DFT results

Within r2SCAN+rVV10 on rescaled rev-vdW-DF2 geometries, substitutional Sb at a site 2.1 Å below the Cu(111) surface (remark: the same calculation in rev-vdW-DF2 missed its lab check on pure metals) is found to have a substitution energy E<sub>sub</sub> with SbH<sub>3</sub> gas minus 3/2 H<sub>2</sub> as the Sb reservoir and solid Cu as the Cu reservoir of -0.54 eV and an E<sub>segr</sub> from a like site at 4.1 Å depth to this site (negative if exothermic) of 0.05 eV.
scission of surface-bound BH<sub>2</sub>N(CH<sub>3</sub>)<sub>2</sub> into surface-bound N(CH<sub>3</sub>)<sub>2</sub> and BH<sub>2</sub> on W(110) was studied in r2SCAN+rVV10//rev-vdW-DF2 (remark: the same calculation in rev-vdW-DF2 missed its lab check; the barrier may be too low, as DFT didn't follow the whole path), where its barrier height from the adsorbed reactant to the transition state equals 1.18 eV and its transition-state level on the energy profile, with the gas-phase reactant as zero equals -1.95 eV.